First-principles data

CaSn(BO3)2 (space group R-3) by Boltzmann equation in r²SCAN → ratio of coherence conductivity κc to total lattice thermal conductivity κL at 300 K (BTE with the r2SCAN functional) 2.26 %, max/min LTC anisotropy at 300 K (DFT-r2SCAN + BTE) 1.68, smallest eigenvalue of the κL tensor at 300 K (r2SCAN-BTE) 7.68 W/m-K, average phonon linewidth-to-frequency ratio at 300 K from the Boltzmann transport equation with r2SCAN 1.25 %, κl,avg (300 K, phonon BTE, r2SCAN) 11.18 W/m-K, isotropically averaged lattice contribution to the thermal conductivity for a crystallite size of 20 nm at 300 K (DFT, r2SCAN) 4 W/m-K